VNi (P4/nmm), (110) surface, 10.4 Å film by HSE → work function 4.63 eV
Hf2CoGe2 (P4/mbm, No. 127), (1 0 0) surface, 6.2 Å film by r²SCAN → work function 4.00 eV
ε-Ti2N (P42/mnm), (001) surface, 6.0 Å film by BLYP → work function 2.24 eV
Ti8Ta (I4/mmm, No. 139), (1 0 0) surface, 8.7 Å film by MS-PBEl → work function 3.14 eV
Ba2MgAu6Al (R-3m, No. 166), (10-10) surface, 7.9 Å film by LDA → work function 3.97 eV
Au3Ag8, (100) film, about 9 Å thick ({510} on the underlying cubic axes), with Cu for the outermost Ag by LDA → work function 4.60 eV
AuAgSb (F-43m), (110) surface, 9.1 Å film by HSE (remark: doubtful) → work function 4.80 eV
Ir3Rh (Pm-3m, No. 221), (1 1 1) surface, 8.8 Å film by GGA-PBEsol → work function 5.52 eV
MgScHfFe (P4mm, No. 99), (1 1 0) surface, 6.5 Å film by GGA-PBEsol → work function 3.80 eV
HfSnSe4, freestanding sheet by GGA-PBEsol (remark: doubtful) → work function 5.83 eV
SrNi4P2 (Cmmm, No. 65), (1 0 0) surface, 9.7 Å film by r²SCAN → work function 4.12 eV
Mo4AlS8 (I-4m2, No. 119), (0 0 1) surface, 14.5 Å film by r²SCAN (remark: doubtful) → work function 5.23 eV